[PET-MAD-S 1.6 (machine-learned potential)] Cd8S5Te3 in P3m1: B0 = 50 GPa
[SevenNet-l3i5 (machine-learned potential)] tetragonal Fe2Ni3Pt in P4/mmm, tetragonal: B0 = 238 GPa
[DFT-PBEsol] tetragonal NbPd2Pt in P4/mmm, tetragonal: B0 = 241 GPa
[DFT-PBEsol] rhombohedral GeSi11C2 in R3m, rhombohedral: B0 = 99 GPa
[PET-MAD-S 1.6+D3(BJ) (machine-learned potential)] trigonal BeCd2Hg3Te6 in P3m1, trigonal: B0 = 43 GPa
[SevenNet-0 (machine-learned potential)] K2PdO3 in C2/m: B0 = 74 GPa
[PET-OMAD-S (machine-learned potential)] rhombohedral In5Al2AsSb6 in R3m, rhombohedral: B0 = 46 GPa
[SG4] rhombohedral KTlI2 in R3m, rhombohedral: B0 = 13 GPa
[DFT-PBEsol] Pb3SnSeS3 in Cm: B0 = 56 GPa
[DFT-PBEsol] orthorhombic V2MoAl in Ama2, orthorhombic: B0 = 193 GPa
[MACE-MPA-0 (machine-learned potential)] tetragonal GdAgO in P4/nmm, tetragonal: B0 = 68 GPa
[MACE-MPA-0 (machine-learned potential)] K2TiRuO6 in Amm2: B0 = 52 GPa
[PET-OMat-S+D3(BJ) (machine-learned potential)] orthorhombic Ba5Se4Te in Immm, orthorhombic: B0 = 36 GPa
[DFT (LDA)] orthorhombic STe2 in Fmmm, orthorhombic: B0 = 60 GPa
[BEEF-vdW] monoclinic AuSbS2 in Pm, monoclinic: B0 = 11 GPa
[rVV10] MoTeSe in Cm: B0 = 43 GPa
[PET-OMat-S (machine-learned potential)] orthorhombic CaPb2Te3 in Immm, orthorhombic: B0 = 38 GPa
[Stillinger-Weber (force field)] monoclinic CdZn5STe2Se3 in Cm, monoclinic: B0 = 72 GPa
[DFT-PBEsol] rhombohedral LiFeF6 in R-3, rhombohedral: B0 = 16 GPa
[DFT-PBEsol] tetragonal Ca2AgAl7 in P4mm, tetragonal: B0 = 66 GPa
[PET-OMat-S (machine-learned potential)] orthorhombic CdHg4Te5 in Imm2, orthorhombic: B0 = 34 GPa
[DFT-r2SCAN] tetragonal FeCo2Al4 in I4/mmm, tetragonal (remark: doubtful): B0 = 132 GPa
[PET-OMAD-S (machine-learned potential)] monoclinic WTi4 in C2/m, monoclinic: B0 = 123 GPa
[PET-OMAD-S (machine-learned potential)] trigonal Ca3STe2 in P-3m1, trigonal: B0 = 44 GPa
[DFT-PBEsol] monoclinic K4Li4TeSe3 in Pm, monoclinic: B0 = 23 GPa
[DFT-r2SCAN] monoclinic ScAlN2 in C2/m, monoclinic: B0 = 186 GPa
[DFT-HSE06] Zr2AgAl3 in R-3m: B0 = 121 GPa
[DFT-HSE06] orthorhombic MgRuO4 in Pnc2, orthorhombic (remark: doubtful: it relaxed to a cell whose proportions differ from the given one's by over 8%): B0 = 129 GPa
[DFT-PBEsol] Pt2CdGa2 in P-3m1: B0 = 141 GPa
[PET-MAD-S 1.6 (machine-learned potential)] tetragonal AlY2Sc in P4/mmm, tetragonal (remark: doubtful: it relaxed to a cell whose proportions differ from the given one's by over 8%): B0 = 51 GPa
[DFT-PBEsol] monoclinic CaHOAt in C2/m, monoclinic: B0 = 28 GPa
[PET-OMAD-S+D3(BJ) (machine-learned potential)] Cd4Zn2Se3STe2 in C2: B0 = 57 GPa